Computed values

compound	system	theory	remark	result
non-crystalline InGaZnO$_4$	Ga atom (bonded to 4 O; 3.10 Å from the defect) at an O vacancy (charge +2; the missing O was bonded to 1 In, 1 Ga and 1 Zn; nearest metals Zn at 2.0 Å, Ga at 2.3 Å, In at 2.5 Å, Ga at 3.1 Å and Ga at 3.3 Å)	DFT (r2SCAN)	such values missed their lab check; a learned potential made the glass; the sign means little, as η is near 1	⁷¹Ga C_Q 14.3 MHz; η$_Q$ 0.96
amorphous phase of In-Ga-Zn-O with 1:4:1 cation stoichiometry	Ga atom (bonded to 4 O; to 5 O without the defect; 2.12 Å from the defect) at an O vacancy holding one H (charge +1; as H on metal; the missing O was bonded to 3 Ga; nearest metals Ga at 1.8 Å, Ga at 2.0 Å, Ga at 2.1 Å, Ga at 2.8 Å and Ga at 3.4 Å)	DFT (r2SCAN)	such values missed their lab check; a learned potential made the glass	⁷¹Ga C_Q -20.5 MHz; η$_Q$ 0.11
amorphous phase of In-Ga-Zn-O with 3:1:1 cation stoichiometry	Ga atom (bonded to 4 O; 3.37 Å from the defect) at an O vacancy holding one H (charge -1; as H on metal; the missing O was bonded to 2 In and 2 Zn; nearest metals Zn at 2.0 Å, In at 2.3 Å, In at 2.4 Å, Ga at 2.5 Å and Zn at 2.6 Å)	HSE06 on r2SCAN geometries	such values missed their lab check; a learned potential made the glass; it may ionize in a larger cell; metals trap two of the electrons, and in HSE06 such forms are almost never as stable as charge +1; the sign means little, as η is near 1	⁷¹Ga C_Q 18.9 MHz
amorphous phase of In-Ga-Zn-O with 2:2:1 cation stoichiometry	Ga atom (bonded to 5 O; 2.84 Å from the defect) at interstitial H (charge -1; as a hydroxyl; nearest metals Zn at 2.3 Å, Zn at 2.4 Å, Ga at 2.7 Å, Zn at 2.7 Å and Ga at 2.7 Å)	HSE06 on r2SCAN geometries	such values missed their lab check; a learned potential made the glass; the structure isn't a minimum in HSE06; metals trap two of the electrons, and in HSE06 such forms are almost never as stable as charge +1	⁷¹Ga C_Q 11.6 MHz
amorphous phase of In-Ga-Zn-O with 1:3:2 cation stoichiometry	Ga atom (bonded to 4 O; 3.58 Å from the defect) at an O vacancy holding one H (charge -1; as H on metal; the missing O was bonded to 2 In and 1 Ga; nearest metals In at 1.4 Å, In at 1.8 Å, Ga at 2.3 Å, Zn at 3.4 Å and Zn at 3.4 Å)	HSE06 on r2SCAN geometries	such values missed their lab check; a learned potential made the glass; metals trap two of the electrons, and in HSE06 such forms are almost never as stable as charge +1; the sign means little, as η is near 1	⁷¹Ga C_Q 14.7 MHz
amorphous phase of In-Ga-Zn-O with 2:1:1 cation stoichiometry	Ga atom (bonded to 4 O; 3.65 Å from the defect) at an O vacancy (charge 0; the missing O was bonded to 3 In and 1 Ga; nearest metals In at 1.8 Å, Ga at 1.9 Å, In at 2.6 Å, In at 3.4 Å and In at 3.6 Å)	HSE06 on r2SCAN geometries	such values missed their lab check; a learned potential made the glass	⁷¹Ga C_Q 20.8 MHz
amorphous In-Ga oxide (In:Ga = 1:1)	Ga atom (bonded to 5 O; 2.79 Å from the defect) at interstitial H (charge -1; as a hydroxyl; nearest metals Ga at 2.5 Å, In at 2.6 Å, Ga at 2.8 Å, In at 3.2 Å and In at 3.3 Å)	LAK on r2SCAN geometries	such values missed their lab check; a learned potential made the glass; metals trap two of the electrons, and in HSE06 such forms are almost never as stable as charge +1	⁷¹Ga C_Q 17.4 MHz
amorphous In-Ga oxide (In:Ga = 1:2)	Ga atom (bonded to 4 O and 1 H; to 5 O without the defect; 2.08 Å from the defect) at an O vacancy holding one H (charge +1; as H on metal; the missing O was bonded to 1 In and 3 Ga; nearest metals Ga at 2.1 Å, Ga at 2.1 Å, In at 2.2 Å, Ga at 2.4 Å and Ga at 3.2 Å)	LAK on r2SCAN geometries	such values missed their lab check; a learned potential made the glass	⁷¹Ga C_Q -16.4 MHz
amorphous Ga2O3	Ga atom (bonded to 5 O; 3.39 Å from the defect) at an O vacancy holding one H (charge +1; as H on metal; the missing O was bonded to 3 Ga; nearest metals Ga at 1.9 Å, Ga at 2.2 Å, Ga at 2.3 Å, Ga at 3.3 Å and Ga at 3.7 Å)	HSE06 on r2SCAN geometries	such values missed their lab check; a learned potential made the glass	⁷¹Ga C_Q -23.4 MHz
amorphous phase of In-Ga-Zn-O with 1:3:6 cation stoichiometry	Ga atom (bonded to 4 O at 1.81 to 1.95 Å), melt-quench model no. 4, without defects	r2SCAN with semicore states	such values missed their lab check; a learned potential made the glass	⁷¹Ga C_Q 26.8 MHz
amorphous gallium zinc oxide with an atomic Ga:Zn ratio of 1:1	Ga atom (bonded to 4 O at 1.82 to 1.91 Å), melt-quench model no. 2, without defects	DFT (r2SCAN)	such values missed their lab check; a learned potential made the glass	⁷¹Ga C_Q -16.6 MHz; η$_Q$ 0.44
amorphous In-Ga oxide (In:Ga = 1:5)	Ga atom (bonded to 4 O; 2.33 Å from the defect) at interstitial H (charge +1; as a hydroxyl; nearest metals Ga at 2.3 Å, Ga at 2.6 Å, Ga at 2.6 Å, Ga at 2.7 Å and Ga at 2.9 Å)	HSE06 on r2SCAN geometries	such values missed their lab check; a learned potential made the glass	⁷¹Ga C_Q 4.6 MHz